Calculated properties

Hf substituting for Ti in Ti3Ni2Au3 [P-62m] (1 in 9) was studied in r2SCAN+rVV10, where its substitution energy equals -0.31 eV.
Within DFT (r2SCAN), vanadium zinc nitride (V2ZnN) [R-3m, rhombohedral] is found to have an electronic DOS in a window of about ±0.4 eV centered on the Fermi energy of 0.674 states/eV per atom.
Within DFT-PBEsol, Nb(In) in φ-AgIn2 (1 out of 16) is found to have an electronic DOS in a window of about ±0.4 eV centered on the Fermi energy of 0.469 states/eV per atom.
A (001) slab of gadolinium zirconium oxide (Gd2ZrO5) [Cmcm, orthorhombic] (slab thickness = 16.3 Å) was studied in DFT-PBEsol, where its total magnetic moment per atom equals 1.75 μB per atom.
Within BLYP, neutral Vac(Sb) (4-fold site) in calcium nickel antimonide (CaNiSb2) [P4/nmm, tetragonal] (32-atom host supercell) is found to have an electronic DOS in a window of about ±0.4 eV centered on the Fermi energy of 0.602 states/eV per atom.
Within hybrid DFT (HSE06), BiSnO2Br [Fmm2, orthorhombic] is found to have a calculated bandgap energy of 1.96 eV.
Within DFT-PBEsol, the (11-20) surface of Ru2CoCu [P-6m2] (6.5 Å film) is found to have an E_surf of 2.86 J/m^2.
The (110) surface of La2ScZn [P4mm] (5.0 Å film) was studied in hybrid DFT (HSE06), where its calculated bandgap energy equals 0.00 eV.
Within hybrid DFT (HSE06), a (110) slab of Ni4ZnAl3 intermetallic [P4/mmm, tetragonal] (slab thickness = 10.1 Å) is found to have an electronic DOS in a window of about ±0.2 eV centered on the Fermi energy of 0.409 states/eV per atom.
Sr(La) in CaLaPdCu intermetallic [F-43m, cubic] (1 out of 8) was studied in DFT (r2SCAN) (remark: doubtful), where its substitution energy equals 0.50 eV.
Within DFT (r2SCAN), the (101) surface of Nb2Pd [I4/mcm] (6.0 Å film) is found to have an electronic DOS in a window of about ±0.2 eV centered on the Fermi energy of 0.953 states/eV per atom.
Sc3Rh2In3 intermetallic [P-62m, hexagonal] was studied in MS-PBEl, where its electronic DOS in a window of about ±0.4 eV centered on the Fermi energy equals 0.600 states/eV per atom.
B(C) (site 2 of 2) in titanium silver carbide (Ti4AgC3) [P63/mmc, hexagonal] (dopant: B, 16.7%) was studied in r2SCAN+rVV10, where its electronic DOS in a window of about ±0.4 eV centered on the Fermi energy equals 0.502 states/eV per atom.
A sheet of PtSSe [P-3m1, trigonal] (4 ML) was studied in DFT (r2SCAN), where its electron affinity χ equals 4.28 eV.
Cl(P) (next to 3 Mn and 6 Rh) in manganese rhodium phosphide (MnRhP) [P-62m, hexagonal] (1 out of 9) was studied in DFT-PBEsol, where its substitution energy equals 3.77 eV.
A (101) slab of Sc5Au4In intermetallic [P4/mmm, tetragonal] (slab thickness = 13.2 Å) was studied in hybrid DFT (HSE06) (remark: doubtful: it includes the strain energy of another functional's geometry), where its E_surf equals 1.43 J/m^2.
BaMoO3 [R-3m] was studied in PBEsol+SOC, where its electronic DOS in a window of about ±0.4 eV centered on the Fermi energy equals 0.408 states/eV per atom.
The (010) surface of Pb6S2SeTe3 [C2/m] (13.2 Å film) was studied in DFT (r2SCAN), where its ionization potential (IP) equals 4.84 eV.
As measured, undoped MoO3 (α, orthorhombic, Pnma) has an optical gap of 3.1 eV (powder, 298 K, approximate, UV-Vis diffuse reflectance). Co(Mo) in epsilon-molybdenum trioxide (1 out of 8) was studied in hybrid DFT (HSE06), where its calculated width of the largest electronic gap close to EF equals 2.472 eV, its calculated electronic gap between occupied and empty levels equals 2.472 eV, its cell spin magnetic moment equals 3 μ_B and its maximum local spin moment equals 1.023 μ_B.
Neutral Rh(Pu) in PuRhGa intermetallic [P31m, trigonal] (27-atom host supercell) was studied in DFT-PBEsol (remark: not the ground state), where its average nearest-neighbor outward relaxation at the defect site equals -0.152 Å and its maximum host-atom displacement Δr_max equals 0.706 Å.
Within optB88-vdW, Hf(Ta) in tantalum tungsten molybdenum silicide (Ta2WMo2Si3) [C2/c, monoclinic] (1 out of 8) (remark: doubtful: it includes the strain energy of another functional's geometry) is found to have a substitution energy of -0.30 eV.
Within hybrid DFT (HSE06), a (101) slab of VMoRu intermetallic [P4/nmm, tetragonal] (slab thickness = 11.5 Å) is found to have an E_vac − EF of 3.93 eV.
Within DFT (r2SCAN), Ga substituting for Ir in L10 VIr [P4/mmm] (12.5% Ga) is found to have a unit-cell parameter a of 2.707 Å, a c of 3.719 Å, an average distance from the dopant site to its 12 nearest neighbors of 2.692 Å and a per-atom volume change ΔV/V0 of -0.159 %.
Within hybrid DFT (HSE06), Sn(In) in Pd8In2Bi intermetallic [Cmmm, orthorhombic] (1 out of 6) is found to have a substitution energy of -0.17 eV.